compound; case; functional; result
first transition state in the aqueous cleavage of the Si-Si bond of SiH(SiH3)2-SiH3 (a cluster model of silicon) by OH⁻; "3 further explicit waters, etchant at 1 mol/L, associative path; at this point: Si-O forms"; ωB97M-V/SMD//B3LYP-D4; "Si-Si Wiberg bond order (bond to the leaving group) 0.98; IAO partial charge of the central Si 0.15 e; IAO charge on the leaving Si 0.39 e; Wiberg index of the developing Si···O bond 0.21"
second transition state in the aqueous oxidation of the Si-Si bond of Si(SiH3)3-SiH3 (a cluster model of silicon) by HO2⁻; "3 further explicit waters, etchant at 1 mol/L, multistep oxidation; at this point: Si-Si breaks"; ωB97M-V/SMD//B3LYP-D4; "Si-Si Wiberg bond order (bond to the leaving group) 0.23; IAO partial charge of the central Si -0.45 e; IAO charge on the leaving Si 0.91 e"
transition state in the aqueous cleavage of the Si-Si bond of SiH2(SiH3)-SiH3 (a cluster model of silicon) by HF with HCl; "3 further explicit waters, etchant at 1 mol/L, its parts already together, direct path with no adduct; at this point: Si-F forms, Si-Si breaks and 3 H transfers"; ωB97M-V/SMD//B3LYP-D4; "Si-Si Wiberg bond order (bond to the leaving group) 0.29; IAO partial charge of the central Si 0.77 e; IAO charge on the leaving Si -0.06 e; Wiberg index of the developing Si···F bond 0.48"
the second transition state in the aqueous oxidation of the Si-Si bond of Si(OH)3-SiH3 (a cluster model of silicon) by H2O2; "6 further explicit waters, etchant at 1 mol/L, multistep oxidation; at this point: Si-O forms, Si-Si breaks, O-O breaks and 2 H transfers"; ωB97M-V/SMD//B3LYP-D4; "Si-Si Wiberg bond order (bond to the leaving group) 0.64; IAO partial charge of the central Si 1.62 e; IAO charge on the leaving Si 0.30 e"